Simulation summary

formula & symmetry & case & method & remark & result \\
\hline
rhombohedral Ag$_{2}$Mg$_{2}$Sn$_{2}$Sr & #166 & (10$\bar{1}$0) face, d$_{slab}$ = 4.1 Å & r²SCAN+D3(BJ) & doubtful & density of states within about 0.2 eV of the Fermi energy 0.353 states/eV per atom \\
Pt2PdGe & Fmmm & Ag substituting for Pt (13-fold site), 1 in 16 & DFT (r2SCAN) & - & ΔE$_{sub}$ 0.63 eV \\
tetragonal Ag$_{5}$MgSc$_{4}$ & #123 & substitutional zirconium impurity at the scandium site (Zr$_{Sc}$) (site 2 of 2), 1 in every 16 substituted & r²SCAN+D3(BJ) & doubtful: it includes the strain energy of another functional's geometry & ΔE$_{sub}$ 0.79 eV \\
hexagonal BiPt$_{2}$Sb & #187 & neutral native platinum interstitial (Pt$_{i}$), supercell size: 32 atoms, reference: pure elements & hybrid DFT (HSE06) & doubtful: it includes the strain energy of another functional's geometry & formation energy E$_{f}$ 0.68 eV \\
orthorhombic C$_{7}$Ge$_{6}$Hf & #44 & - & GW (G0W0 from r²SCAN) & - & calculated energy band gap 1.86 eV \\
monoclinic Bi$_{4}$Pt$_{2}$Rh & #12 & - & DFT-PBEsol & - & lowest zone-center optical phonon frequency (negative if imaginary) 43.76 1/cm \\
HfPtS$_{3}$Se & - & substitutional phosphorus impurity at the selenium site (P$_{Se}$) in a sheet, doped with 16.7% phosphorus & hybrid DFT (HSE06) & doubtful & ionization potential (IP) 6.69 eV \\
tetragonal La$_{2}$Pd$_{4}$ScSi$_{3}$ & #115 & neutral missing lanthanum atom (V$_{La}$), supercell size: 30 atoms, reference: pure elements & DFT (r2SCAN) & - & formation energy E$_{f}$ 3.85 eV \\
TaRhCoZn & I-4m2 & neutral Ta vacancy, 32-atom cell, from the pure elements & DFT (r2SCAN) & - & formation energy E$_{f}$ 3.44 eV \\
tetragonal InLa$_{2}$Zn & #123 & (110) face, d$_{slab}$ = 10.6 Å & hybrid DFT (HSE06) & doubtful: it includes the strain energy of another functional's geometry & γ$_{surf}$ 0.82 J/m² \\
triclinic AsGa$_{5}$In$_{2}$P$_{6}$ & #1 & neutral missing gallium atom (V$_{Ga}$) (site 1 of 5), 42 atoms/cell & DD-RSH-CAM & doubtful & calculated largest energy gap near the Fermi level 1.275 eV; total magnetization of the cell 3 Bohr magnetons; maximum local spin moment 0.238 Bohr magnetons \\
monoclinic Hf$_{2}$S$_{5}$SeV & #8 & - & hybrid DFT (HSE06) & - & net magnetization 0.11 μ_B/atom \\
tetragonal BiIn$_{9}$Sn$_{2}$ & #123 & neutral native indium interstitial (In$_{i}$), 24 atoms/cell & DFT (LDA) & - & density of states within about 0.4 eV of the Fermi energy 0.470 states/eV per atom \\
tetragonal Cd$_{2}$HgPbSe$_{4}$ & #121 & - & DFT (r2SCAN) & - & bulk elastic modulus 46 GPa \\
tetragonal CaIn$_{7}$Pd$_{2}$ & #139 & neutral missing indium atom (V$_{In}$) (10-fold site), 30 atoms/cell & r²SCAN+D3(BJ) & - & density of states within about 0.4 eV of the Fermi energy 0.398 states/eV per atom \\
monoclinic InLaO$_{4}$Tl$_{2}$ & #10 & - & hybrid DFT (HSE06) & - & lattice parameter a 6.054 Å; lattice parameter b 3.551 Å; unit-cell parameter c 6.811 Å; crystal density 8.659 g/cm³; average nearest-neighbor distance 2.428 Å; average distance from Tl to its 6 nearest neighbors 2.919 Å \\
hexagonal Au$_{3}$Cu$_{3}$Ga & #176 & (0001) face, d$_{slab}$ = 4.5 Å & DFT (r2SCAN) & - & density of states within about 0.2 eV of the Fermi energy 0.307 states/eV per atom \\
Ir3RhCo4Al8 & P4/mmm & - & DFT-PBEsol & - & density of states within about 0.4 eV of the Fermi energy 0.367 states/eV per atom; electron spin polarization in an energy window around E$_{F}$ 7.91 %; maximum local spin moment 0.287 Bohr magnetons; formation energy referenced to the P4/mmm phases of RhCoAl$_{2}$ and IrCoAl$_{2}$ -4.806 meV/atom \\
orthorhombic Ga$_{2}$SnTi$_{5}$ & #69 & substitutional germanium impurity at the tin site (Ge$_{Sn}$), 1 in every 4 substituted & DFT (r2SCAN) & - & density of states within about 0.4 eV of the Fermi energy 1.161 states/eV per atom \\
rhombohedral AlAs$_{4}$BGa$_{2}$ & #160 & - & DFT (r2SCAN) & - & volume 20.5 A^3/atom \\
tetragonal sodium alanate & #88 & (101) face, d$_{slab}$ = 4.5 Å & GW (G0W0 from PBEsol) & doubtful & calculated energy band gap 8.37 eV \\
L12 Cu$_{3}$Zn & - & (111) face, d$_{slab}$ = 4.2 Å & DFT (r2SCAN) & doubtful: the k-mesh, or the interpolation on it, may be too coarse & density of states within about 0.2 eV of the Fermi energy 0.358 states/eV per atom \\
Sr5S4Se & C2/m & (100) surface, 6.1 Å film & HSEsol & - & calculated energy band gap 1.34 eV \\
TiTaSi & - & (100) film, about 11 Å thick (on the ordered crystal's own axes), with Nb for the outermost Ti & DFT-PBEsol & - & average nearest-neighbor distance 2.584 Å; thickness between the outermost atoms 9.351 Å; separation between a replacement atom and the closest atom in the rest of the thin film 2.618 Å \\
hexagonal InN$_{2}$Y$_{3}$ & #194 & substitutional lutetium impurity at the yttrium site (Lu$_{Y}$) (3-fold site), 1 in every 18 substituted & hybrid DFT (HSE06) & - & density of states within about 0.4 eV of the Fermi energy 0.276 states/eV per atom \\
tetragonal PdRh$_{2}$ & #139 & (100) face, d$_{slab}$ = 5.4 Å & BLYP & - & calculated energy band gap 0.00 eV \\
Pt2CuIn4 & R-3m & Ag substituting for Pt, 1 in 8 & DFT-PBEsol & - & ΔE$_{sub}$ 1.20 eV \\
Hf2BTe & R-3m & - & DFT-PBEsol & - & density of states within about 0.4 eV of the Fermi energy 0.413 states/eV per atom \\
hexagonal Mn$_{5}$Ni & #189 & (10$\bar{1}$0) face, d$_{slab}$ = 7.4 Å & DFT-PBEsol & doubtful & net magnetization 0.92 μ_B/atom \\
monoclinic O$_{6}$ScSr$_{2}$Zr & #14 & neutral antisite strontium on the scandium sublattice (Sr$_{Sc}$), supercell size: 40 atoms, reference: pure elements & PET-MAD-S 1.6 (machine-learned potential) & - & formation energy E$_{f}$ 5.23 eV \\
tetragonal GeMn$_{2}$SiY & #107 & (100) face, d$_{slab}$ = 7.7 Å & DFT-PBEsol & - & net magnetization 0.80 μ_B/atom \\
CaMg5Sc4 & P4/mmm & neutral Sc-on-Mg antisite (site 1 of 3), 40-atom cell & DFT (r2SCAN) & - & mean outward relaxation of the nearest neighbours around the defect 0.006 Å; largest atomic shift in the host crystal 0.023 Å \\